DFT results

Calculations on lithium bismuthate (LiBiO3) in No. 15 with DFT-PBE yield a mean distance between the bismuth site and the 6 closest atoms of 2.155 Å.

Calculations on CuBiCl4 in No. 12 with PBE+D3(BJ) yield a mean distance between the bismuth site and the 6 closest atoms of 2.731 Å.